Simulation summary

Calculations on CH₃O adsorbed on CO-precovered Ru(0001) with 5.9 CO per nm² (cell cross-section 1.02 nm^2) with rev-vdW-DF2 (remark: this method missed its lab check on clean surfaces) yield a formation energy (gas-phase references: CH₄, H₂O, H₂) of 0.20 eV and an E_ads − E_ads(clean surface), positive if weaker of -0.14 eV. Calculations on an interface-adjacent O vacancy for o-HfO₂(100) on a-SiO₂ (3.0 Å into the amorphous SiO2 from interface 1, at a site bonded to 2 Si, Fermi level at the VBM of orthorhombic HfO2, against O2 molecules) with HISS (remark: one site in one model; not checked against measurements) yield an E_f (q = +2) of -0.05 eV, an E_f (q = +1) of 3.36 eV and an E_f (q = 0) of 5.79 eV. Calculations on atomic H adsorbed on Al-terminated θ-CuAl2(001) precovered with 7.5 I per nm² (1.46 nm² cell) with rev-vdW-DF2 (remark: this method missed its lab check on clean surfaces; the surface itself rearranges; may include a further rebuilding of the surface) yield a formation energy with H₂(g) as the reference state of 0.03 eV and an E_ads − E_ads(clean surface), positive if weaker of 0.12 eV. Calculations on Zr(cyclo[CCHCHCHCH])Cp adsorbed on Al-terminated D023-ZrAl3(110) with optB88-vdW//rev-vdW-DF2 (remark: the same calculation in rev-vdW-DF2 missed its lab check; an adsorbate's ring lies on the surface, and has nearly left its metal) yield a formation energy relative to Zr(s), CH₄(g) and H₂(g) of 8.61 eV. With HSE06, we obtain for interstitial Cl near the interface of amorphous HfO2 on amorphous InGaZn4O7 (3.2 Å into the amorphous InGaZn4O7 from interface 2, bonded to 3 Hf + 1 In + 1 Zn at charge +3, bonded to 2 Zn at charge -1, Fermi level at the VBM of amorphous InGaZn4O7, against Cl2 molecules) (remark: one site in one model; includes a wider rearrangement of the stack; not converged with the cell's size; its depth differs with its charge; not checked against measurements) an E_f (q = +3) of -1.08 eV and an E_f (q = +2) of -0.57 eV. Calculations on interstitial H near the interface of amorphous Al2O3 on amorphous Si3N4 (4.6 Å into the amorphous Al2O3 from interface 1, bonded to 1 O at charge +1, bonded to 1 Al at charge -1, Fermi level at the VBM of amorphous Si3N4, against H2 molecules) with HSE06 (remark: one site in one model; its depth differs with its charge; not checked against measurements) yield an E_f (q = +1) of -0.98 eV. Calculations on a vacancy on the Ga site near the interface of SiO₂ on both polar surfaces of GaN (0.6 Å into the GaN from interface 1, the Ga face, (0001), of GaN against SiO2, at a site bonded to 3 N + 1 O, Fermi level at the VBM of GaN, against α-Ga) with HSE06 (remark: one site in one model; a nearby site is lower; a lower state of another sort isn't counted; includes a wider rearrangement of the stack; a hybrid's energy for a metal is a doubtful reference; not checked against measurements) yield an E_f (q = -1) of 8.96 eV and an E_f (q = -3) of 13.92 eV. With HSE06, we obtain for interstitial Cl in a non-crystalline In-Ga-Zn mixed oxide (In:Ga:Zn = 2:1:1 by moles of metal) (at a site where it rests at charge -1 as a chloride ion, with Cl bonded to Ga at 2.49 Å, In at 2.68 Å, In at 2.74 Å, In at 2.93 Å, Fermi level at the conduction band minimum, against ½Cl2) (remark: a learned potential made the glass; not checked against measurements; one site in one model; includes a lasting rearrangement of the glass) an E_f (q = -1) of -0.29 eV. Calculations on Cl on O's site in amorphous In-Ga-Zn oxide (In:Ga:Zn = 3:1:1) (at an O site originally bonded to In at 2.10 Å, In at 2.18 Å, In at 2.23 Å, In at 2.40 Å, Fermi level at the conduction band minimum, against ½Cl2 and ½O2) with HSE06 (relaxed in HSE06) (remark: a learned potential made the glass; not checked against measurements; one site in one model; includes a lasting rearrangement of the glass) yield an E_f (q = +1) of 1.02 eV. Calculations on SiH₃SiH₂ on the CO-modified Mo₃Si(110) slab (silicon termination, initial CO surface density 3.0 per nm²) (cell cross-section 1.35 nm^2) with optB88-vdW//rev-vdW-DF2 (remark: the same calculation in rev-vdW-DF2 missed its lab check on clean surfaces; an adsorbate has partly split) yield a formation energy with SiH₄(g) and H₂(g) as reference states of -1.65 eV and an E_ads − E_ads(clean surface), positive if weaker of 0.01 eV. Calculations on substitutional Zr on an Al site near the amorphous ZrO₂/amorphous Al₂O₃ interface (1.0 Å into the amorphous Al2O3 from interface 1, at a site bonded to 5 O, Fermi level at the VBM of amorphous ZrO2, against hcp Zr and fcc Al) with r2SCAN (remark: one site in one model; not checked against measurements) yield an E_f (q = +1) of -3.47 eV and an E_f (q = 0) of 0.45 eV. Calculations on SiH3SiH2SiH2 adsorbed on Si-terminated IrSi(011) (axes b < a < c) precovered with 4.4 PF3 per nm² (cell cross-section 1.57 nm^2) with RPBE//rev-vdW-DF2 (remark: the same calculation in rev-vdW-DF2 missed its lab check on clean surfaces) yield a formation energy with SiH₄(g) and H₂(g) as reference states of 1.25 eV. With r2SCAN+rVV10//rev-vdW-DF2, we obtain for SiI2OC(CH3)(CHC(CH3)(O)) adsorbed on Ni/Si-terminated NiSi(010) (axes b < a < c) (remark: the same calculation in rev-vdW-DF2 missed its lab check) an E_f vs. CH₄(g), H₂O(g), SiH₄(g), HI(g) and H₂(g) of 0.36 eV. With HSE06, we obtain for interstitial H near the Si(110)/SiO₂ interface (depth 5.2 Å in amorphous SiO₂ measured from interface 2, 1 O bonds in the +1 charge state, 1 Si bonds in the -1 charge state, E_F at VBM(Si), chemical potential from isolated H₂) (remark: one site in one model; its depth differs with its charge; not checked against measurements) an E_f (q = -1) of 3.04 eV. Calculations on interstitial H near Si₃N₄ on polar Al₀.₂₅Ga₀.₇₅N faces (0.1 Å into the amorphous Si3N4 from interface 2, the N face, (000-1), of Al0.25Ga0.75N against Si3N4, bonded to 1 N at charge +1, bonded to 1 Si at charge -1, Fermi level at the VBM of Al0.25Ga0.75N, against H2 molecules) with HISS (remark: one site in one model; includes a wider rearrangement of the stack; its depth differs with its charge; not checked against measurements) yield an E_f (q = -1) of 3.79 eV. Calculations on adsorbed SiH₃SiH₂ on the mixed Ru/Si-terminated (110) surface of CsCl-type RuSi with a precoverage of 7.2 Cl atoms per nm² (cell cross-section 0.97 nm^2) with RPBE//rev-vdW-DF2 (remark: the same calculation in rev-vdW-DF2 missed its lab check on clean surfaces; the surface itself rearranges; an adsorbate has partly split) yield a formation energy with SiH₄(g) and H₂(g) as reference states of 0.31 eV. With HSE06, we obtain for O_i near the a-HfO₂/a-InGaZnO₄ interface (3.2 Å into the amorphous HfO2 from interface 2, bonded to 1 Hf + 1 O at charge +2, bonded to 1 Ga + 2 In + 1 Zn at charge -2, Fermi level at the VBM of amorphous InGaZnO4, against O2 molecules) (remark: one site in one model; the defect moves or rebonds away from this site; not checked against measurements) an E_f (q = 0) of 0.74 eV. With HISS, we obtain for Al on the Ga sublattice near the interface of an Al₀.₂₅Ga₀.₇₅N film pseudomorphic to GaN(0001) (1.0 Å into the GaN from interface 1, the Ga face, (0001), of GaN against Al0.25Ga0.75N, at a site bonded to 4 N, Fermi level at the VBM of GaN, against fcc Al and α-Ga) (remark: one site in one model; a hybrid's energy for a metal is a doubtful reference; not checked against measurements) an E_f (q = 0) of -1.94 eV. Calculations on C2 adsorbed on Al/Cu-terminated η2-CuAl(001) (axes b < c < a) with rev-vdW-DF2 (remark: this method missed its lab check) yield a formation energy with CH₄(g) and H₂(g) as reference states of 4.08 eV. With HSE06, we obtain for a Ga vacancy near the Al₂O₃/In₀.₅Ga₀.₅As(110) interface (9.1 Å into the In0.5Ga0.5As from interface 2, the lower (110) face of In0.5Ga0.5As against Al2O3, at a site bonded to 4 As, Fermi level at the VBM of In0.5Ga0.5As, against α-Ga) (remark: one site in one model; the defect moves or rebonds away from this site; a hybrid's energy for a metal is a doubtful reference; not checked against measurements) an E_f (q = +3) of 3.07 eV, an E_f (q = +2) of 3.18 eV, an E_f (q = +1) of 2.70 eV and an E_f (q = 0) of 3.52 eV. With HISS, we obtain for interstitial Cl in a non-crystalline In-Ga-Zn mixed oxide (In:Ga:Zn = 2:1:2 by moles of metal) (site where the defect resides as a chloride anion in charge state -1, Cl coordinated by Zn (2.36 Å), Zn (2.46 Å) and In (2.64 Å), Fermi level at the conduction band minimum, relative to ½Cl₂) (remark: a learned potential made the glass; not checked against measurements; one site in one model) an E_f (q = -1) of -0.76 eV. With HISS, we obtain for interstitial O near the Si(001)/HfSiO₄ interface (0.7 Å into the Si from interface 2, the lower (001) face of Si against HfSiO4, bonded to 2 Si at charge 0, Fermi level at the VBM of Si, against O2 molecules) (remark: one site in one model; not checked against measurements) an E_f (q = 0) of -4.00 eV. With HISS, we obtain for an O vacancy near the a-HfO₂/monolayer-WS₂ interface (5.1 Å deep in amorphous HfO₂ from interface 2, site coordinated to 3 Hf, E_F = 0 measured from the VBM of 1L WS₂, molecular O₂ reference) (remark: one site in one model; the defect moves or rebonds away from this site; not converged with the cell's size; a lower structure may be missing; not checked against measurements) an E_f (q = +2) of -0.98 eV. With RPBE//rev-vdW-DF2, we obtain for WO(C₆H₆) on W(110) (remark: the same calculation in rev-vdW-DF2 missed its lab check; an adsorbate's ring lies on the surface, and has nearly left its metal) a formation energy relative to W(s), CH₄(g), H₂O(g) and H₂(g) of 5.82 eV. Calculations on an extra oxygen atom in an interstitial position near the SiO₂/SiC(11-20) boundary (4H polytype) (interface 1, 0.8 Å into a-SiO₂, charge +1: bonded to 2 Si, charge -2: bonded to 2 Si, E_F at VBM of 4H-SiC, against gas-phase O₂ molecules) with r2SCAN (remark: one site in one model; its rebonding leaves an atom further out short of a bond; the defect moves or rebonds away from this site; not converged with the cell's size; its depth differs with its charge; not checked against measurements) yield an E_f (q = -2) of 1.80 eV. With rev-vdW-DF2, we obtain for H adatom on Mo(321) precovered with 6.3 I atoms per nm² (cell cross-section 1.11 nm^2) (remark: this method missed its lab check on clean surfaces) a formation energy with H₂(g) as the reference state of -0.60 eV and an E_ads − E_ads(clean surface), positive if weaker of 0.16 eV. Calculations on oxygen vacancy near the a-Y₂O₃/a-SiO₂ interface (1.3 Å from interface 1 in a-SiO₂, coordinated by 2 Si and 1 Y, E_F at the a-Y₂O₃ VBM, chemical potential referenced to O₂ molecules) with HISS (remark: one site in one model; not checked against measurements) yield an E_f (q = 0) of 6.06 eV. With HISS, we obtain for N on O's site near the interface of amorphous Al2O3 on amorphous InGaZnO4 (6.6 Å into the amorphous InGaZnO4 from interface 2, at a site bonded to 2 Ga + 1 In + 1 Zn, Fermi level at the VBM of amorphous InGaZnO4, against N2 molecules and O2 molecules) (remark: one site in one model; includes a wider rearrangement of the stack; not converged with the cell's size; an unsure charge correction; not checked against measurements) an E_f (q = +5) of -8.77 eV, an E_f (q = +4) of -5.88 eV and an E_f (q = +3) of -2.63 eV. With HISS, we obtain for a vacant Ge site near the interface between a SiO₂ layer and the underlying Si₀.₇₅Ge₀.₂₅(001) held at the in-plane lattice constant of Si (4.7 Å into Si₀.₇₅Ge₀.₂₅ from interface 2, 1 Ge/3 Si-bonded site, E_F at VBM(Si₀.₇₅Ge₀.₂₅), Ge reservoir) (remark: one site in one model; a nearby site is lower; a lower state of another sort isn't counted; not checked against measurements) an E_f (q = 0) of 4.29 eV. Calculations on O_i near the a-La₂O₃/a-SiO₂ interface (4.4 Å into the amorphous La2O3 from interface 1, bonded to 2 La + 1 Si at charge +2, bonded to 2 La + 1 Si at charge -2, Fermi level at the VBM of amorphous La2O3, against O2 molecules) with r2SCAN (remark: one site in one model; the defect moves or rebonds away from this site; not checked against measurements) yield an E_f (q = 0) of -0.38 eV. Calculations on interstitial H near the interface of amorphous La2O3 on amorphous HfO2 (2.6 Å into the amorphous HfO2 from interface 1, bonded to 1 O at charge +1, bonded to 1 Hf + 2 La at charge -1, Fermi level at the VBM of amorphous La2O3, against H2 molecules) with HISS (remark: one site in one model; the H stays a proton, with its electrons on the stack's own atoms; a charge may be bound only by the small cell; not checked against measurements) yield an E_f (q = 0) of 1.80 eV. Calculations on interstitial O near the Si(001)/HfO₂ interface (0.9 Å into the Si from interface 2, the lower (001) face of Si against HfO2, bonded to 2 Si at charge 0, bonded to 2 Si at charge -2, Fermi level at the VBM of Si, against O2 molecules) with r2SCAN (remark: one site in one model; the defect moves or rebonds away from this site; not checked against measurements) yield an E_f (q = -2) of -1.05 eV.